## 4-atom Ni nanocluster on a single-layer 1T-PtSe2 nanosheet, lowest-energy structure lying parallel to the surface
r2SCAN+rVV10 results
shortest Ni-Ni distance in the cluster: 2.46 angstrom
distance to the nearest surface Se atom: 2.20 angstrom
q_B(cluster): 0.94 e
Hirshfeld-partitioned net spin moment on the supported cluster: 0.0 Bohr magnetons
cluster–support adhesion energy, E_adh (gas-phase cluster fixed in the adsorbed geometry as reference, positive for binding): 6.30 eV

## Ni_4 cluster on β-Si3N4(10-10) with 4.5 NH2 and 4.5 NH groups per nm², lowest-energy structure lying parallel to the surface
r2SCAN+rVV10 results
remark: a lower flat form between the capping groups may have been missed
shortest Ni-Ni distance in the cluster: 2.22 angstrom
distance to the nearest surface N atom: 1.94 angstrom
q_B(cluster): -0.09 e
Hirshfeld-partitioned net spin moment on the supported cluster: 3.9 Bohr magnetons
cluster–support adhesion energy, E_adh (gas-phase cluster fixed in the adsorbed geometry as reference, positive for binding): 3.56 eV